First-principles data

At the DFT-r2SCAN level, rhombohedral B2Mg3O6 (No. 167) shows a conduction-band density-of-states effective mass of 0.46 m0, an effective density of states in the conduction band at room temperature of 7.9e+18 per cm³, an energy separation between the two lowest conduction bands of 1.91 eV, a hole effective mass of 1.5 m0, a hole DOS effective mass of 3.1 m0 and a NV (300 K) of 1.4e+20 per cm³.